Calculated properties

When hexagonal SrBe3O4 (#190) is calculated with r²SCAN+rVV10, the CB to CB+1 separation ΔE at the CBM k-point is 0.68 eV, the closest approach in energy of the top valence band to the next lower band around the VBM is 0.00 eV, the minimum eigenvalue of the hole effective-mass tensor is 1.14 m_e, the maximum eigenvalue of the hole effective-mass tensor is 3.10 m_e, the abs(Ev↑ − Ev↓) is 0.00 eV and the energy separation between the highest and second-highest valence bands at the VBM k-point is 0.00 eV. We ran r²SCAN+rVV10 on hexagonal InAlO3 (#194) and found that its CB to CB+1 separation ΔE at the CBM k-point is 1.77 eV, its closest approach in energy of the top valence band to the next lower band around the VBM is 0.12 eV, its minimum eigenvalue of the hole effective-mass tensor is 1.19 m_e, its maximum eigenvalue of the hole effective-mass tensor is 3.07 m_e, its abs(Ev↑ − Ev↓) is 0.00 eV and its energy separation between the highest and second-highest valence bands at the VBM k-point is 0.53 eV. When orthorhombic RbCu2VS4 (#40) is calculated with r2SCAN, the CB to CB+1 separation ΔE at the CBM k-point is 0.05 eV, the closest approach in energy of the top valence band to the next lower band around the VBM is 0.01 eV, the minimum eigenvalue of the hole effective-mass tensor is 1.08 m_e, the maximum eigenvalue of the hole effective-mass tensor is 7.20 m_e, the abs(Ev↑ − Ev↓) is 0.00 eV and the energy separation between the highest and second-highest valence bands at the VBM k-point is 0.08 eV. When Ca3GeN3 (R-3) is calculated with r2SCAN, the CB to CB+1 separation ΔE at the CBM k-point is 2.29 eV, the closest approach in energy of the top valence band to the next lower band around the VBM is 0.90 eV, the minimum eigenvalue of the hole effective-mass tensor is 0.70 m_e, the maximum eigenvalue of the hole effective-mass tensor is 3.35 m_e, the abs(Ev↑ − Ev↓) is 0.00 eV and the energy separation between the highest and second-highest valence bands at the VBM k-point is 1.09 eV. When hexagonal InGaSe3 (#169) is calculated with r²SCAN+rVV10, the CB to CB+1 separation ΔE at the CBM k-point is 0.43 eV, the closest approach in energy of the top valence band to the next lower band around the VBM is 0.00 eV, the minimum eigenvalue of the hole effective-mass tensor is 1.36 m_e, the maximum eigenvalue of the hole effective-mass tensor is 3.18 m_e, the abs(Ev↑ − Ev↓) is 0.00 eV and the energy separation between the highest and second-highest valence bands at the VBM k-point is 0.10 eV. When SrCeN2 (R-3m) is calculated with r2SCAN, the CB to CB+1 separation ΔE at the CBM k-point is 0.42 eV, the closest approach in energy of the top valence band to the next lower band around the VBM is 0.00 eV, the minimum eigenvalue of the hole effective-mass tensor is 1.04 m_e, the maximum eigenvalue of the hole effective-mass tensor is 1.35 m_e, the abs(Ev↑ − Ev↓) is 0.00 eV and the energy separation between the highest and second-highest valence bands at the VBM k-point is 0.04 eV. We ran r2SCAN on orthorhombic BaMg2O3 (#71) and found that its CB to CB+1 separation ΔE at the CBM k-point is 2.23 eV, its closest approach in energy of the top valence band to the next lower band around the VBM is 0.41 eV, its minimum eigenvalue of the hole effective-mass tensor is 0.63 m_e, its maximum eigenvalue of the hole effective-mass tensor is 2.74 m_e, its abs(Ev↑ − Ev↓) is 0.00 eV and its energy separation between the highest and second-highest valence bands at the VBM k-point is 0.49 eV.